Simulation summary

Calculations on the removal of one surface atom as InF3(g) on F adsorbed on clean InP(110), coverage 8.2 nm⁻² (A = 1.47 nm² per surface cell) with r²SCAN+rVV10 (remark: not checked against measurements; a rebuilt layer, which a real surface needn't reach; an upper bound) yield an energy of removal at the most favourable site found, using surface ligands where any are needed of 3.92 eV.